When Ti3Cr3C4 (P3m1) is calculated with HSE06, the DOS near EF (about ±0.2 eV) is 0.133 states/eV per atom, the electron spin polarization in an energy window around EF is -18.92 % and the largest on-site spin moment is 2.588 Bohr magnetons.